Calculated properties

At the HSE06 on r2SCAN geometries level, an O atom (bonded to 1 In and 2 Ga; 3.86 Å from the defect) at an O vacancy (charge +2; the missing O was bonded to 2 In and 1 Zn; nearest metals Zn at 2.1 Å, In at 2.2 Å, In at 2.4 Å, Ga at 3.1 Å and Ga at 3.4 Å) in amorphous InGaZnO4 (remark: such values missed their lab check; a learned potential made the glass) shows a ¹⁷O C_Q of 5.60 MHz.